First-principles data

Within GFN1-xTB (tight binding), 2H-SiC [P63mc, #186] is found to have an energy per atom referenced to the R3m structure of 21.93 meV atom⁻¹.